DFT results

crystal & symmetry & system & theory & remark & substitution energy [eV] \\
\hline
Ge1 Sb2 Te4 & R$\bar{3}$m, No. 166 & point defect Cd$_\text{Sb}$, substitution level 1/8 & PET-OMAD-S (machine-learned potential) & - & -0.33 \\
Si7C & P-1 & N substituting for C, 1 in 4 & r2SCAN+rVV10 & - & -0.84 \\
Mo1 Se4 V1 & P$\bar{6}$m2, No. 187 & point defect Bi$_\text{Mo}$, substitution level 1/4 & PET-OMat-S (machine-learned potential) & doubtful: it includes the strain energy of another functional's geometry & 4.68 \\
Si3Ge & Imm2 & C substituting for Ge, 1 in 8 & DFT-r2SCAN & - & 1.77 \\
As1 Fe2 & P4/nmm, No. 129 & point defect Ni$_\text{Fe}$ (12-fold site), substitution level 1/16 & DFT-PBEsol & - & -0.18 \\
Ge1 Li4 S6 Si1 & Cm, No. 8 & point defect Mg$_\text{Li}$ (site 2 of 2), substitution level 1/12 & SevenNet-0 (machine-learned potential) & - & -0.46 \\
Si5C2Ge3 & Cm & Sn substituting for Ge (site 2 of 3), 1 in 9 & PET-MAD-S 1.6 (machine-learned potential) & - & 1.41 \\
Al1 Ga1 In2 O6 & P$\bar{6}$m2, No. 187 & point defect Sn$_\text{In}$, substitution level 1/6 & DFT (LDA) & doubtful: it includes the strain energy of another functional's geometry & 1.26 \\
Mo1 P1 & P3m1, No. 156 & point defect Se$_\text{P}$, substitution level 1/18 & DFT (LDA) & doubtful: it includes the strain energy of another functional's geometry & 1.54 \\
Hf8 N5 & P$\bar{4}$m2, No. 115 & point defect P$_\text{N}$ (site 3 of 4), substitution level 1/10 & DFT-r2SCAN & - & 3.13 \\
Ga3 Pt2 & P$\bar{3}$m1, No. 164 & point defect Cu$_\text{Pt}$, substitution level 1/12 & DFT-PBEsol & doubtful & 1.28 \\
In6N5P & P3m1 & Zn substituting for In (site 2 of 6), 1 in 24 & DFT-r2SCAN & doubtful & 0.74 \\